First-principles data

trigonal Hf2CN4 (P-3m1, #164), ε_biax = +3% in the (0001) plane
functional: SCAN+rVV10
electron band mass: 0.95 m₀

BaTa2S6 (C2/m), +2% biaxial strain in the (100) plane, other dimensions held
functional: PET-OMat-S (machine-learned potential)
E(ε) − E(0): 6.347 meV atom⁻¹
mean in-plane stress (negative in compression): 1.758 GPa

tetragonal Hf4WN4 (I4/m, #87), ε_biax = +1.2% in the (100) plane
functional: r2SCAN
length of lattice vector c: 4.564 angstrom
crystal density: 14.21 g/cc
avg. NN distance r_NN: 2.192 angstrom
distance from tungsten to the closest atom in its first coordination shell: 2.220 angstrom
maximum first-shell W–neighbour separation r_max: 2.258 angstrom
out-of-plane strain normal to (100): -0.735 %

tetragonal TiMnTe8 (P422, #89)
functional: r2SCAN+rVV10
near-Fermi-level density of states (DOS, window half-width ≈ 0.2 eV): 0.426 states/eV per atom
largest single-site spin moment (m_max): 4.101 μ_B

tetragonal Sr4MgO5 (I4/m, #87)
functional: MACE-MPA-0 (machine-learned potential)
elastic stiffness c44: 56.44 GPa
ν_H: 0.224
polycrystalline longitudinal elastic wave velocity v_l: 5.905 km/s
transverse acoustic velocity v_T in polycrystalline form: 3.522 km/s
θ_D from elastic constants: 459.4 K

cubic Ba2MgSeO6 (Fm-3m, #225), ε_biax = -1.2% in the (001) plane
functional: r2SCAN
crystal density: 6.309 g/cc
avg. NN distance r_NN: 2.049 angstrom
distance from magnesium to the closest atom in its first coordination shell: 2.107 angstrom
maximum first-shell Mg–neighbour separation r_max: 2.196 angstrom
out-of-plane strain normal to (001): 1.239 %

SrMg2Li6 (Immm)
functional: HSE03
near-Fermi-level density of states (DOS, window half-width ≈ 0.2 eV): 0.542 states/eV per atom

Cd5Hg2S7 (R3m)
functional: Stillinger-Weber (force field)
G_VRH: 36.00 GPa
E_VRH: 90.76 GPa
elastic stiffness c11: 114.3 GPa
elastic stiffness c12: 38.72 GPa
elastic stiffness c13: 35.84 GPa
elastic stiffness c33: 118.7 GPa

Ni8CuAu3 (P-6m2), at 1.5 GPa
functional: PBEsol
near-Fermi-level density of states (DOS, window half-width ≈ 0.4 eV): 1.720 states/eV per atom
largest single-site spin moment (m_max): 0.426 μ_B

tetragonal Ir4Hg3Si (I4/mmm, #139)
functional: PET-MAD-S 1.6 (machine-learned potential)
remark: without LO-TO splitting
highest Γ-point phonon frequency: 230 cm^-1

BaGa2HfO6 (P4/mmm)
functional: MACE-MPA-0 (machine-learned potential)
lowest zone-centre optic mode frequency (negative when imaginary): -206.6 cm^-1

tetragonal YbNbO4 (I41/amd, #141)
functional: r2SCAN
θ_D from elastic constants: 336.0 K

hexagonal Hf4AuGeC2 (P-6m2, #187), ε_biax = +1.5% in the (0001) plane
functional: r2SCAN
a: 3.342 angstrom
length of lattice vector c: 13.58 angstrom
crystal density: 12.73 g/cc
avg. NN distance r_NN: 2.443 angstrom
distance from carbon to the closest atom in its first coordination shell: 2.286 angstrom
maximum first-shell C–neighbour separation r_max: 2.317 angstrom

tetragonal MnNi5Ga4 (P4/mmm, #123), pressurized to 10 GPa
functional: LAK
near-Fermi-level density of states (DOS, window half-width ≈ 0.2 eV): 0.466 states/eV per atom
spin polarization near E_F: -20.84 %
largest single-site spin moment (m_max): 3.807 μ_B

monoclinic La4As2SSe2 (C2/m, #12), under uniaxial strain of -1% in the [010] direction
functional: PBEsol
average volume per atom: 27 Å³/atom

tetragonal Ca3LaPd4 (P4/mmm, #123)
functional: PBEsol
lowest zone-centre optic mode frequency (negative when imaginary): 44.02 cm^-1